Calculated properties

DLPNO-CCSD(T)/CBS//B3LYP-D4 plus ωB97M-V/SMD solvation run on solution-phase reaction CH3C(O)OOH + SiF3(SiH2SiH3) → CH3COOH + SiF3(OSiH2SiH3) (solvent: water), in pure water, 1 M undissociated molecules, continuum solvation only (remark: checked against only a few measurements) finished: reaction free energy at 25 °C = -539.1 kJ mol⁻¹